[DFT (LDA)] tetragonal AuAsO4 (100) (I-4, tetragonal), 15.1 Å film: ionization energy = 8.0 eV
[mBEEF] monoclinic lutetium indium iodide (LuInI6) (C2, monoclinic), freestanding sheet, 2 layers: ionization energy = 7.0 eV
[DFT-PBEsol] hexagonal potassium copper telluride (KCuTe) (P6_3/mmc, hexagonal), (11-20) surface plane, 4.4 Å film: ionization energy = 4.0 eV
[DFT-r2SCAN] ordered MoSe1.6Te0.4, neutral Te_{Se} center (site 4 of 8) in a sheet, 30-atom cell (remark: doubtful): ionization energy = 5.3 eV